| Formula | Space group | System | Method | Remark | Result |
|---|---|---|---|---|---|
| a-InGaZnO (In:Ga:Zn = 5:1:3) | - | O atom (bonded to 3 In and 1 Zn; 3.62 Å from the defect) at interstitial H (charge +1; as a hydroxyl; nearest metals Zn at 2.3 Å, Zn at 2.6 Å, In at 2.6 Å, In at 2.6 Å and Ga at 2.8 Å) | r²SCAN | not checked against measurements; a learned potential made the glass; without the cell's charged background, about 0.2 eV higher per unit of positive charge; with the core hole its sign may differ | initial-state contribution to the O 1s binding energy shift from the average over O atoms in the defect-free film -0.09 eV; defect-induced initial-state shift in the O 1s binding energy of the same atom -0.03 eV |
| Ta3S2 | Aem2 | r2SCAN structure, axes c < a < b | PBEsol | its Fermi surface is small, so slight doping could change this greatly | average Fermi velocity 2.03 ×10⁵ m/s |
| low-density amorphous InGaZnO4 (4.75 g/cm³) | - | O atom (bonded to 2 Ga and 1 Zn; 3.00 Å from the defect) at an O vacancy (charge +2; the missing O was bonded to 1 In, 1 Ga and 1 Zn; nearest metals Zn at 1.7 Å, In at 2.3 Å, Ga at 2.3 Å, Ga at 3.3 Å and Zn at 3.5 Å) | HSE06 on r2SCAN geometries | such values missed their lab check; a learned potential made the glass | ¹⁷O QCC (C_Q) 4.06 MHz |
| the aqueous cleavage of the Si-Si bond of SiH3-SiH3 (a cluster model of silicon) by HF with acetic acid | - | 3 further explicit waters, etchant at 1 mol/L, its parts already together, direct path with no adduct | ωB97M-V/C-PCM//B3LYP-D4 | this method missed its lab check | Gibbs energy change ΔG for forming the prereaction complex from the separated reactants at 25 °C 34.9 kJ mol⁻¹; Gibbs energy of activation Δ‡G at 25 °C referenced to the separated reactants (Si–F bond making, Si–Si bond breaking, 4 hydrogen transfers) 109.4 kJ mol⁻¹; ΔG(separated reactants → product complex) at 25 °C -59.5 kJ mol⁻¹ |
| the gas-phase dissociation YH2(OH)⁻ → YH2⁻ + OH | - | - | ωB97M-V//ωB97X-D3(BJ) | not checked against measurements | fragmentation energy at 0 K 5.38 eV |
| a-Al2O3 (7.2 OH/nm²) | - | MoCl5 adsorbed on a full inhibitor layer of bis(dimethylamino)dimethylsilane (bound by SiMe2(NMe2)2 + H* → SiC4H12N* + C2H7N; 1.8 per nm²), simulation cell cross-section 1.11 nm² | transition-state theory on HSE06-D3(BJ)//r2SCAN+rVV10 | not checked against measurements; it binds more strongly between the inhibitors; one patch of a glass that a learned potential made; the slab has a lower form; with estimated vibrations | Arrhenius E_des for intact molecular desorption at 400 °C 0.51 eV; log10 of the rate coefficient for molecular desorption in s⁻¹ at 250 °C 11.6; log10 of the rate coefficient for molecular desorption in s⁻¹ at 400 °C 12.7 |
| reaction CH3NH* → CH3N* + H* on Si-terminated ZrSi2(021) (axes c < a < b) | - | - | harmonic transition-state theory on RPBE//rev-vdW-DF2 | - | log₁₀ of the forward rate constant kf (s⁻¹) at 200 °C 0.1; log₁₀ of the forward rate constant kf (s⁻¹) at 300 °C 2.4; log₁₀ of the forward rate constant kf (s⁻¹) at 400 °C 4.0; log10 of the reverse rate coefficient in s⁻¹ per surface site at 300 °C, for unit coverages of the reacting species 1.6 |
| H/Ru(0001) (1 ML, fcc hollow) | - | surface Ru atom (bonded to 2 H and 9 Ru; level with the adsorbate-free surface's top heavy atom) beside reacted ClF3 (split into ClF2 (on Ru) and F (on Ru)), adsorbate coverage of 0.99 per nm² | r2SCAN on r2SCAN+rVV10 geometries | other products may be lower | ground-state QTAIM charge of Ru 0.17 e; Bader charge of Ru with the core hole (hole charge included) -0.15 e |